Simulation summary

At the r²SCAN + T-matrix level, S incorporated on the O sublattice in rhombohedral indium gallium zinc oxide [R3m] (ordered model, O site with 1 Ga and 3 Zn neighbors, q = 0) (remark: not checked against measurements; the real, disordered material conducts heat much less well) shows a lowest resonant phonon-scattering frequency (sharp or broad, from the scattering phase shifts) of 2.5 THz. According to r²SCAN + T-matrix, Hf on Mg's site in MgO [Fm-3m] (charge +2) (remark: not checked against measurements; the defect's scattering is probably a little low; a charged defect's resonance can depend on the cell's size) has a lowest resonant phonon-scattering frequency (sharp or broad, from the scattering phase shifts) of 4.0 THz.